Calculated properties

crystal  space group  system  theory  remark  result
amorphous phase of In-Ga-Zn-O with 5:1:3 cation stoichiometry  -  In atom (bonded to 6 O at 2.08 to 2.47 Å), quenched, defect-free, sample ID 1  r2SCAN  such values missed their lab check, which had only other elements; a learned potential made the glass  quadrupole coupling C_Q of ¹¹⁵In 226 MHz; field-gradient asymmetry η 0.83
gas-phase ion-pair formation e⁻ + PH(NHMe)2 → P(NHMe)2⁺ + H⁻ + e⁻  -  -  PBE0-D3(BJ)//ωB97X-D3(BJ)  not checked against measurements  thermochemical threshold energy at 0 K 8.19 eV
OH/H-terminated Si(100)-(2×1), one OH and one H per dimer, with the OH groups all on one side of the row  -  etch step (*Si)2(*SiH)Si(OH) + HF(g) + HF(g) → (*Si)2(*SiH)SiF + HF(g) + H2O(g) (HF replacing OH, with a second HF as the proton's relay), cell area 1.18 nm²  RPBE//r2SCAN+rVV10  r2SCAN+rVV10 missed its lab check on barriers; a barrierless path may exist; a higher saddle may lie on the way; the saddle covers only a later part of the step; the saddle covers only part of the step  reverse barrier (from the adsorbed products) 0.65 eV
dissociation step *HCOOH → *HCO + *OH on F/Mo(110) with 7.1 F atoms per nm² already on the surface  -  A = 1.12 nm²  r2SCAN+rVV10//rev-vdW-DF2  the same calculation in rev-vdW-DF2 missed its lab check on clean surfaces' barriers; the barrier may be too high, as the path starts above the reactants' lowest state; the layer rearranges into a higher form than its reference, and a lower one may exist  energy of the transition state less that on the clean surface, both relative to the gas 0.37 eV
the gas-phase ion-pair formation e⁻ + EtCpH → C7H9⁺ (SMILES C[CH]C1=CC=CC1) + H⁻ + e⁻  -  parent molecule: 1-ethylcyclopentadiene  PBE0-D3(BJ)//ωB97X-D3(BJ)  not checked against measurements  thermochemical threshold energy at 0 K 9.13 eV
dissociative ionization of gaseous CH$_3$CF$_2$CH$_3$ by electron impact to give CH$_3$CF$_2$ + CH$_3$⁺ + 2 e⁻  -  parent molecule: 2,2-difluoropropane  CCSD(T)//ωB97X-D3(BJ)  -  thermochemical threshold energy at 0 K 13.89 eV
oxidative addition (OA) of gaseous HCl to gaseous Ir(acac)(CO) giving gaseous IrH(acac)Cl(CO)  -  acac: acetylacetonate  ωB97X-D3(BJ)  -  Hirshfeld charge on the Ir in the first reactant 0.11 e; Cl-H distance (reacting bond in the second reactant) 1.28 Å; Cl-H Mayer bond order (reacting bond in the second reactant) 0.99; Hirshfeld charge on the Cl in the second reactant -0.13 e
second intermediate in the aqueous cleavage of the Si-Si bond of SiH2(OH)-SiH2SiH3 (a cluster model of silicon) by F⁻  -  3 further explicit waters, etchant at 1 mol/L, associative path; at this point: with the bond broken and a new group on the center  B3LYP-D4/C-PCM  -  Si-Si distance (bond to the leaving group) 4.370 Å; Si-F distance (new bond) 1.632 Å; angle between the new bond and the bond to the leaving group 136 degrees
reactant complex of the gas-phase addition MoO2(acac)2 + HCl → MoO(acac)2(OH)Cl  -  singlet; acac: acetylacetonate  PW6B95-D3(BJ)//ωB97X-D3(BJ)  not checked against measurements  enthalpy at 298 K relative to the separated reactants -30.0 kJ/mol
LaNiP  P6$_3$/mmc  geometry optimized at the r²SCAN level  LAK + Boltzmann transport with a constant mean free path  not checked against measurements  transverse orbital magnetoresistance Δρ/ρ (averaged over three axes, with field times mean free path at 100 T nm) 1.3 %; transverse orbital magnetoresistance Δρ/ρ (averaged over three axes, with field times mean free path at 1000 T nm) 43 %; longitudinal orbital magnetoresistance Δρ/ρ (averaged over three axes, with field times mean free path at 100 T nm) 0.16 %; longitudinal orbital magnetoresistance Δρ/ρ (averaged over three axes, with field times mean free path at 1000 T nm) 2.4 %
amorphous InGaZnO4 of low density (4.75 g/cm³)  -  In atom (bonded to 5 O; 3.92 Å from the defect) at an O vacancy (charge 0; the missing O was bonded to 1 In, 2 Ga and 1 Zn; nearest metals Ga at 1.6 Å, In at 2.1 Å, Ga at 2.2 Å, Zn at 2.5 Å and Ga at 2.9 Å)  r2SCAN  not checked against measurements; a learned potential made the glass; with the core hole its sign may differ  initial-state In 1s binding-energy shift (relative to its element's mean in the defect-free film) 0.11 eV; initial-state In 1s binding-energy shift (relative to the same atom without the defect) -0.05 eV
HF adsorbed on bare NiO(100)  -  coverage 0.73 per nm², intact  r2SCAN+rVV10  not checked against measurements; no Hubbard U; at best metastable, as a reacted form is lower in r2SCAN+rVV10  adsorption energy (negative if bound) -0.72 eV
M-phase (P21/c) Hf$_{0.5}$Zr$_{0.5}$O$_2$ (010) film with 6 layers of metal ions and vacuum on both sides  -  Hf and Zr on alternating planes, each surface covered with 1 H$_2$O per 27 Å² cell  one-shot HSE06 on r2SCAN+rVV10 orbitals and geometries  not checked against measurements; sensitive to the arrangement of H  change in ionisation energy from the bare film (from the bulk band edge, mean of both faces) -1.18 eV
adsorbate-free (111) surface of CoSi$_2$ with Si/Co/Si as its top three atomic layers  -  intact adsorbed NH2, θ = 0.91 nm⁻²  r2SCAN on r2SCAN+rVV10 geometries  -  work function with the adsorbate 4.71 eV
SiMe3(NHSiMe3) adsorbed on bare Ge(100), with buckled dimers (p(2×2))  -  coverage 0.78 per nm², intact  rev-vdW-DF2//r2SCAN+rVV10  the same calculation in r2SCAN+rVV10 missed its lab check  adsorption energy (negative if bound) -0.61 eV
beta-Si$_3$N$_4$ (10-10) (clean surface)  -  surface Si atom (bonded to 3 N, and to Cl of the adsorbate; 0.4 Å above the adsorbate-free surface's top heavy atom) beside reacted AlMe2Cl (split into CH3Al (on N), CH3 (on Si) and Cl (on Si)), θ = 0.76 nm⁻²  HSE06 ΔSCF on r2SCAN+rVV10 geometries  its lab check passed, but had no case like this; other products may be lower  core-level Si 2p3/2 binding energy (from the vacuum level of the adsorbate-free surface, calibrated to one measured line) 108.43 eV; core-level Si 2p3/2 binding-energy shift (relative to the substrate's own line) 0.99 eV
bond scission of adsorbed SiI$_3$CH$_3$ that gives CH$_3$* and SiI$_3$* on Si-terminated C54-type TiSi$_2$(111)  -  -  harmonic transition-state theory on optB88-vdW//rev-vdW-DF2  the same calculation in rev-vdW-DF2 missed its lab check on barriers; only an estimate, as no saddle converged  log10 of the forward rate constant in s⁻¹ (200 °C) 0.6; log10 of the forward rate constant in s⁻¹ (300 °C) 2.9; log10 of the forward rate constant in s⁻¹ (400 °C) 4.5; log10 of the backward rate constant in s⁻¹ (300 °C, per site at unit coverages) -1.0; log10 of the reaction probability per collision from the gas (300 °C) -8.1
GB diffusion of Cu in fcc Al, Σ9 (221)[1-10] symmetric tilt boundary  -  -  PBEsol  the same calculation in r2SCAN missed its lab check  segregation energy from its most stable site in bulk Al (negative if bound) -0.40 eV
Si-terminated A15 Mo3Si(110) with a flat, clean surface  -  primitive surface cell  r2SCAN  -  relaxation of the top interlayer spacing (negative if it contracts) -35.3 %
gaseous triethylphosphine (PEt3)  -  C atom (bonded to 2 H, C and P; one of 3 alike), isolated-molecule calculation  r2SCAN ΔSCF on r2SCAN+rVV10 geometries  -  core-level C 1s binding energy (from the vacuum level, calibrated to one measured line) 290.13 eV; core-level C 1s binding-energy shift (relative to C bonded to 4 H in gaseous CH4) -0.71 eV; initial-state part of the C 1s shift (relative to C bonded to 4 H in gaseous CH4) 0.55 eV; final-state (screening) part of the C 1s shift (relative to C bonded to 4 H in gaseous CH4) -1.26 eV
one Na atom on suspended single-layer h-BN with a 21.8° tilt GB made of 5-7 rings, B-B bonded  -  -  rev-vdW-DF2 on r2SCAN+rVV10 geometries  not checked against measurements  barrier to pass through the sheet from where it lands (from above) 6.00 eV; barrier to pass through the sheet from where it lands (from below) 5.83 eV
corundum (alumina)  -  defect pair of C incorporated on the Al sublattice and Zn incorporated on the Al sublattice, charge +2, C1 symmetry, local vibrational mode: the 2nd highest of 3  r2SCAN  its lab check passed, but had no case like this  isotope shift of the harmonic wavenumber (¹³C in place of ¹²C at the defect's C) -40.0 cm-1
cobalt  Fm-3m  substitutional Fe dopant  RPBE  this method missed its lab check  change in formation energy at a hydrostatic volume change of -1.5% 19 meV; change in formation energy at a hydrostatic volume change of +1.5% -19 meV; change in formation energy at -2% biaxial strain in the (111) plane 37 meV; change in formation energy at +2% biaxial strain in the (111) plane -37 meV; change in formation energy at -1% strain under uniaxial stress along [100] 3 meV; change in formation energy at +1% strain under uniaxial stress along [100] -4 meV
OH-terminated SiO$_2$(101) (α-cristobalite, single silanols, 4.9 OH nm⁻²)  -  etch step (*O)3Zr(OH) + HF(g) + H2O(g) → (*O)3ZrF + H2O(g) + H2O(g) (HF replacing OH, with H2O as the proton's relay; Zr in place of the reacting Si atom), in-plane cell area of 1.63 nm²  HSE06-D3(BJ)//r2SCAN+rVV10 with a ωB97M-V cluster correction  not checked against measurements  reaction energy (from the separated reactants to the separated products) -0.53 eV; reaction energy (from the separated reactants to the adsorbed products, before desorption) -1.57 eV; desorption energy of both gaseous products 1.04 eV